Compound	Method	Remark	Schottky barrier height for electrons [eV]	Schottky barrier height for holes [eV]
Au(110)/SrP(10-10)	r2SCAN+rVV10 with HSE06 band edges	this method failed a lab check: a barrier's change between two metals on one substrate	0.815	0.321
Hf3AlN(010)/trigonal Si3N4(10-10)	r2SCAN+rVV10 with HSE06 band edges	this method failed a lab check: a barrier's change between two metals on one substrate	3.80	2.34
monolayer MoTe2 on Zr(0001)	r2SCAN+rVV10 with HSE06 band edges	this method failed a lab check: a barrier's change between two contacts, against spectra	0.584	0.792
W(111) contact to 1L Sb2Te3	r2SCAN+rVV10 with HSE06 band edges	the sheet didn't stay whole; this method failed a lab check: a barrier's change between two contacts, against spectra	0.0234	0.711
K contact on GaP(110)	r2SCAN with HSE06 band edges	this method failed a lab check: a barrier's change between two contacts on one III–V crystal; this method failed a lab check: a barrier's change between two nitrides or other such compounds on Si or Ge	1.26	0.975
V3B2(100)/InF3(01-12)	r2SCAN+rVV10 with HSE06 band edges	this method failed a lab check: a barrier's change between two metals on one substrate	-0.104	6.54
Ca(111)/CaO(100)	r2SCAN+rVV10 with HSE06 band edges	this method failed a lab check: a barrier's change between two metals on one substrate	0.975	4.34
monolayer WSe2 on HfSiS	r2SCAN+rVV10 with HSE06 band edges	this method failed a lab check: a barrier's change between two contacts, against spectra	1.24	0.509